DFT results

DFT (r2SCAN) gives PrCr2Si2C (P4/mmm) a percent change in lattice parameter a per 1% change in volume of 0.27 and a percent change in lattice parameter c per 1% change in volume of 0.45.

DFT (r2SCAN) gives wurtzite-stannite Cu2CdGeS4 (Pmn21) a percent change in lattice parameter a per 1% change in volume of 0.32, a relative change in lattice constant b (%) for a volume expansion of 1% of 0.39 and a percent change in lattice parameter c per 1% change in volume of 0.29.

DFT (r2SCAN) gives HoMn6Sn6 (P6/mmm) a percent change in lattice parameter a per 1% change in volume of 0.39 and a percent change in lattice parameter c per 1% change in volume of 0.22.

r²SCAN+rVV10 predicts that Hg3BeTe4 (I-42m) has a percent change in lattice parameter a per 1% change in volume of 0.33 and a percent change in lattice parameter c per 1% change in volume of 0.34.

r²SCAN+rVV10 predicts that CdZn2Se3 (Cc) has a percent change in lattice parameter a per 1% change in volume of 0.34, a relative change in lattice constant b (%) for a volume expansion of 1% of 0.32 and a percent change in lattice parameter c per 1% change in volume of 0.35.

DFT (r2SCAN) gives CsBa2Nb3O10 (P4/mmm) a percent change in lattice parameter a per 1% change in volume of 0.11 and a percent change in lattice parameter c per 1% change in volume of 0.77.

DFT (r2SCAN) predicts that BaHf(BO3)2 (R-3c) has a percent change in lattice parameter a per 1% change in volume of 0.09 and a percent change in lattice parameter c per 1% change in volume of 0.82.

DFT (r2SCAN) gives Fe3AlSi2 (P4/mmm) a percent change in lattice parameter a per 1% change in volume of 0.32 and a percent change in lattice parameter c per 1% change in volume of 0.35.

DFT (r2SCAN) predicts that NbVP (Pnma) has a percent change in lattice parameter a per 1% change in volume of 0.30, a relative change in lattice constant b (%) for a volume expansion of 1% of 0.36 and a percent change in lattice parameter c per 1% change in volume of 0.33.

DFT (r2SCAN) gives beta-Ba2TiO4 a percent change in lattice parameter a per 1% change in volume of 0.41, a relative change in lattice constant b (%) for a volume expansion of 1% of 0.26 and a percent change in lattice parameter c per 1% change in volume of 0.31.

DFT (r2SCAN) predicts that DyNiSb2 (P4/nmm) has a percent change in lattice parameter a per 1% change in volume of 0.29 and a percent change in lattice parameter c per 1% change in volume of 0.42.

DFT (r2SCAN) predicts that HfZrN2 (P6_3/mmc) has a percent change in lattice parameter a per 1% change in volume of 0.33 and a percent change in lattice parameter c per 1% change in volume of 0.34.

r²SCAN+rVV10 gives Mo2SeS3 (P-6m2) a percent change in lattice parameter a per 1% change in volume of 0.11 and a percent change in lattice parameter c per 1% change in volume of 0.78.

DFT (r2SCAN) gives YZnPO (R-3m) a percent change in lattice parameter a per 1% change in volume of 0.31 and a percent change in lattice parameter c per 1% change in volume of 0.37.

DFT (r2SCAN) gives BiMg2O2(AsO4) (Cmcm) a percent change in lattice parameter a per 1% change in volume of 0.28, a relative change in lattice constant b (%) for a volume expansion of 1% of 0.52 and a percent change in lattice parameter c per 1% change in volume of 0.20.

DFT (r2SCAN) predicts that Zr3Al2 (P4_2/mnm) has a percent change in lattice parameter a per 1% change in volume of 0.32 and a percent change in lattice parameter c per 1% change in volume of 0.36.

DFT (r2SCAN) gives Ti2Si (P-62m) a percent change in lattice parameter a per 1% change in volume of 0.26 and a percent change in lattice parameter c per 1% change in volume of 0.47.

r²SCAN+rVV10 gives InAsS (P2_1/m) a percent change in lattice parameter a per 1% change in volume of 0.49, a relative change in lattice constant b (%) for a volume expansion of 1% of 0.29 and a percent change in lattice parameter c per 1% change in volume of 0.25.

r²SCAN+rVV10 predicts that InGeSe (R-3m) has a percent change in lattice parameter a per 1% change in volume of 0.20 and a percent change in lattice parameter c per 1% change in volume of 0.59.

DFT (r2SCAN) predicts that CoGe2 (I4/mcm) has a percent change in lattice parameter a per 1% change in volume of 0.31 and a percent change in lattice parameter c per 1% change in volume of 0.38.

DFT (r2SCAN) predicts that Co6GaAl5 (Cmmm) has a percent change in lattice parameter a per 1% change in volume of 0.35, a relative change in lattice constant b (%) for a volume expansion of 1% of 0.35 and a percent change in lattice parameter c per 1% change in volume of 0.30.

DFT (r2SCAN) gives BaZn5 (Cmcm) a percent change in lattice parameter a per 1% change in volume of 0.35, a relative change in lattice constant b (%) for a volume expansion of 1% of 0.30 and a percent change in lattice parameter c per 1% change in volume of 0.35.

DFT (r2SCAN) gives Mo2C (P-3m1) a percent change in lattice parameter a per 1% change in volume of 0.35 and a percent change in lattice parameter c per 1% change in volume of 0.29.

r²SCAN+rVV10 gives Mg2TeS (I-42d) a percent change in lattice parameter a per 1% change in volume of 0.34 and a percent change in lattice parameter c per 1% change in volume of 0.32.